## ZrTi2VC2N2 (P2/m)
MACE-MPA-0 (machine-learned potential) results
B0: 268 GPa

## Fe2CoNi (Pmmm)
EAM (force field) results
B0: 141 GPa

## SnGe2N4 (P21/m)
PET-OMat-S+D3(BJ) (machine-learned potential) results
B0: 154 GPa

## Ga3BP4 (P-43m)
DFT (PBEsol) results
B0: 99 GPa